Q: What does r²SCAN+SOC give for Mg2Y2Rh4SnSi3 (C2/m) (remark: doubtful: it includes the strain energy of another functional's geometry)?
A: The total energy with respect to the Cm-ordered phase is 9.432 meV atom⁻¹.

Task: estimate the r²SCAN+SOC result for Sc4AsTeSe3 (P-1) (P-1 order with 44% unlike pairs) (remark: doubtful: it includes the strain energy of another functional's geometry).
Answer: total energy with respect to the Cm-ordered phase -8.465 meV atom⁻¹